First-principles data

r2SCAN gives Ga2 Ge2 In1 Rh1 Sc3 (No. 38) a states at the Fermi level of 0.28 per eV per atom.
r2SCAN gives Al51 Ca4 Cr7 (No. 164) a states at the Fermi level of 0.34 per eV per atom.
r2SCAN predicts that HfZrMoPd (P4mm) has a states at the Fermi level of 0.63 per eV per atom.
r2SCAN predicts that P1 Se1 Y1 Zr1 (No. 160) has a states at the Fermi level of 0.27 per eV per atom.
r2SCAN predicts that La4W3N10 (I4/mmm) has a states at the Fermi level of 0.18 per eV per atom.
r2SCAN predicts that Y3AgGa2 (P4/mmm) has a states at the Fermi level of 0.64 per eV per atom.
r2SCAN+rVV10 predicts that As2 N3 Sr8 (No. 12) has a states at the Fermi level of 0.098 per eV per atom.
r2SCAN predicts that Co5RhAl6 (Cmmm) has a states at the Fermi level of 0.19 per eV per atom.
r2SCAN predicts that Ba1 Pd2 Sn3 (No. 12) has a states at the Fermi level of 0.40 per eV per atom.
r2SCAN+rVV10 predicts that Ca1 Sr4 Te8 Y3 (No. 166) has a states at the Fermi level of 0.40 per eV per atom.
r2SCAN gives Mn1 Ru2 Si1 (No. 123) a states at the Fermi level of 0.30 per eV per atom.
r2SCAN+rVV10 gives CsYbInSe3 (Cmcm) a states at the Fermi level of 0.54 per eV per atom.
r2SCAN+rVV10 predicts that In4 Se1 (No. 87) has a states at the Fermi level of 0.38 per eV per atom.
r2SCAN+U gives Sr3BiFe2O9 (P-3m1) a states at the Fermi level of 0.065 per eV per atom.
r2SCAN+rVV10 gives FeTa2S6 (C2/m) a states at the Fermi level of 0.14 per eV per atom.
r2SCAN predicts that Co4 Hf3 Sc1 (No. 47) has a states at the Fermi level of 0.40 per eV per atom.
r2SCAN predicts that Mg1 Ni6 Sn1 (No. 187) has a states at the Fermi level of 0.70 per eV per atom.
r2SCAN+U predicts that Ni3 O16 P4 V1 (No. 6) has a states at the Fermi level of 0.068 per eV per atom.
r2SCAN+rVV10 predicts that Ba3SrSb3 (P213) has a states at the Fermi level of 1.02 per eV per atom.
r2SCAN predicts that N3 P1 V1 (No. 38) has a states at the Fermi level of 0.14 per eV per atom.
r2SCAN gives Sc6SiS5 (C2/m) a states at the Fermi level of 0.42 per eV per atom.
r2SCAN predicts that Ag1 Cu3 Sc2 (No. 99) has a states at the Fermi level of 0.35 per eV per atom.
r2SCAN gives Cr1 Nb6 Ru5 (No. 65) a states at the Fermi level of 1.02 per eV per atom.
r2SCAN gives Ga2 Mg5 Rh4 (No. 2) a states at the Fermi level of 0.25 per eV per atom.
r2SCAN gives Ge1 Ir1 Zr1 (No. 62) a states at the Fermi level of 0.58 per eV per atom.
r2SCAN predicts that Ir3 Lu1 O12 Ra4 (No. 166) has a states at the Fermi level of 0.37 per eV per atom.
r2SCAN gives Al2 Nb1 V1 (No. 123) a states at the Fermi level of 0.35 per eV per atom.
r2SCAN predicts that Fe2 Ga3 Mn1 (No. 65) has a states at the Fermi level of 0.43 per eV per atom.
r2SCAN predicts that BaRhCuSb2 (P4/nmm) has a states at the Fermi level of 0.59 per eV per atom.
r2SCAN gives Ca2Cu4InSn3 (P-4m2) a states at the Fermi level of 0.37 per eV per atom.
r2SCAN gives Al7 La8 Mg1 O24 (No. 221) a states at the Fermi level of 0.35 per eV per atom.
r2SCAN gives Au6 Ca1 Mg2 (No. 71) a states at the Fermi level of 0.33 per eV per atom.